- orthorhombic PtAuPb2 (No. 51): SCAN+rVV10 near-Fermi-level density of states (DOS, window half-width ≈ 0.2 eV) 0.400 states/eV per atom, relative energy E_rel (reference: P-3m1 structure) 50.64 meV/atom
- orthorhombic Mn3Fe2Co2 (No. 69), at 1.5 GPa: r2SCAN near-Fermi-level density of states (DOS, window half-width ≈ 0.2 eV) 0.630 states/eV per atom, spin polarization near E_F -52.60 %, maximum local spin moment 3.650 μ_B
- orthorhombic Nb6Mg3Ag (No. 38): r2SCAN near-Fermi-level density of states (DOS, window half-width ≈ 0.2 eV) 0.715 states/eV per atom, Hill shear modulus 42.27 GPa, Young's modulus (Voigt–Reuss–Hill average) 110.3 GPa, Poisson's ratio (Voigt–Reuss–Hill average) 0.305, longitudinal wave velocity of the polycrystalline aggregate 4.823 km s⁻¹, aggregate shear-wave velocity V_S 2.554 km s⁻¹
- tetragonal yttrium platinum borocarbide (No. 139), -1% uniaxial strain along [001]: PBEsol near-Fermi-level density of states (DOS, window half-width ≈ 0.2 eV) 0.357 states/eV per atom, E(ε) − E(0) 1.267 meV/atom, axial stress under uniaxial loading (tensile positive) -3.124 GPa
- ordered NbS1.5Te0.5, ultrathin sheet: PBEsol near-Fermi-level density of states (DOS, window half-width ≈ 0.2 eV) 0.785 states/eV per atom
- orthorhombic LaZn2 (No. 74): PBEsol near-Fermi-level density of states (DOS, window half-width ≈ 0.2 eV) 0.802 states/eV per atom
- tetragonal ordered LaRuSn0.5Si0.5 (No. 99): HSE06 near-Fermi-level density of states (DOS, window half-width ≈ 0.2 eV) 0.721 states/eV per atom
- tetragonal BaMg2Cd3 (No. 123): PBEsol near-Fermi-level density of states (DOS, window half-width ≈ 0.2 eV) 0.470 states/eV per atom, Hill shear modulus 22.21 GPa, Young's modulus (Voigt–Reuss–Hill average) 55.49 GPa, stiffness matrix element C11 48.61 GPa, stiffness matrix element C12 25.15 GPa, stiffness matrix element C13 29.31 GPa